Crystal  Space group  Method  Result
SrYAgTe3  #63  r2SCAN with spin–orbit coupling  VB spin splitting 0.00 meV; spin-splitting parameter α of the valence band 0.00 eV Å; conduction band spin-splitting energy 0.00 meV; conduction-band spin-splitting coefficient α 0.00 eV Å
Ra2Po3  #2  r2SCAN with spin–orbit coupling  VB spin splitting 0.00 meV; spin-splitting parameter α of the valence band 0.00 eV Å; conduction band spin-splitting energy 0.00 meV; conduction-band spin-splitting coefficient α 0.00 eV Å
C15H10Br2N2O2  #2  r2SCAN with spin–orbit coupling  VB spin splitting 0.00 meV; spin-splitting parameter α of the valence band 0.00 eV Å; conduction band spin-splitting energy 0.00 meV; conduction-band spin-splitting coefficient α 0.00 eV Å
BiMgF5  #71  r2SCAN with spin–orbit coupling  VB spin splitting 0.00 meV; spin-splitting parameter α of the valence band 0.00 eV Å; conduction band spin-splitting energy 0.00 meV; conduction-band spin-splitting coefficient α 0.00 eV Å
Ga2TeSeS  #9  r2SCAN with spin–orbit coupling  VB spin splitting 57 meV; conduction band spin-splitting energy 34 meV; conduction-band spin-splitting coefficient α 0.96 eV Å
Ra2PoF2  #139  r2SCAN with spin–orbit coupling  VB spin splitting 0.00 meV; spin-splitting parameter α of the valence band 0.00 eV Å; conduction band spin-splitting energy 0.00 meV; conduction-band spin-splitting coefficient α 0.00 eV Å
NBrCl  #2  r2SCAN with spin–orbit coupling  VB spin splitting 0.00 meV; spin-splitting parameter α of the valence band 0.00 eV Å; conduction band spin-splitting energy 0.00 meV; conduction-band spin-splitting coefficient α 0.00 eV Å
Tl2AcBiS4  #10  r2SCAN with spin–orbit coupling  VB spin splitting 0.00 meV; spin-splitting parameter α of the valence band 0.00 eV Å; conduction band spin-splitting energy 0.00 meV; conduction-band spin-splitting coefficient α 0.00 eV Å
Sr(NH3)2Cl2  #12  r2SCAN with spin–orbit coupling  VB spin splitting 0.00 meV; spin-splitting parameter α of the valence band 0.00 eV Å; conduction band spin-splitting energy 0.00 meV; conduction-band spin-splitting coefficient α 0.00 eV Å
Cs4RbK3H8  #166  r2SCAN with spin–orbit coupling  VB spin splitting 0.00 meV; spin-splitting parameter α of the valence band 0.00 eV Å; conduction band spin-splitting energy 0.00 meV; conduction-band spin-splitting coefficient α 0.00 eV Å
C15H11FO  Cc  r2SCAN with spin–orbit coupling  VB spin splitting 2 meV; conduction band spin-splitting energy 0.00 meV
BaSrYNbO6  #216  r2SCAN with spin–orbit coupling  VB spin splitting 0.00 meV; spin-orbit split-off energy of the conduction band 0.077 eV; conduction band spin-splitting energy 0.00 meV
TiOSCl6  #2  r2SCAN with spin–orbit coupling  VB spin splitting 0.00 meV; spin-splitting parameter α of the valence band 0.00 eV Å; conduction band spin-splitting energy 0.00 meV; conduction-band spin-splitting coefficient α 0.00 eV Å
ZnInAlF6  #74  r2SCAN with spin–orbit coupling  VB spin splitting 0.00 meV; spin-splitting parameter α of the valence band 0.00 eV Å; conduction band spin-splitting energy 0.00 meV; conduction-band spin-splitting coefficient α 0.00 eV Å
Cs2LiAsS4  #70  r2SCAN with spin–orbit coupling  VB spin splitting 0.00 meV; spin-splitting parameter α of the valence band 0.00 eV Å; conduction band spin-splitting energy 0.00 meV; conduction-band spin-splitting coefficient α 0.00 eV Å
MgMoO4  #63  r2SCAN with spin–orbit coupling  VB spin splitting 0.00 meV; spin-splitting parameter α of the valence band 0.00 eV Å; conduction band spin-splitting energy 0.00 meV; conduction-band spin-splitting coefficient α 0.00 eV Å